Simulation summary

Pt2BiSe3 (R-3m), neutral Pt vacancy (6-fold site), 48-atom cell; GAM; density of electronic states g(E) within roughly 0.4 eV on either side of the Fermi level: 0.386 states/eV per atom
TiTaAlC (No. 187), B substituting for C, 1 in every 8 substituted; r2SCAN; energy of substitution: 0.95 eV
BaRu2BP(100) (No. 107), 8.0 Å slab; PBEsol; E_surf: 1.82 J/m^2
Sr2HfPbO6(010) (No. 14), 8.8 Å slab; HISS (remark: doubtful: it includes the strain energy of another functional's geometry); E_surf: 1.25 J/m^2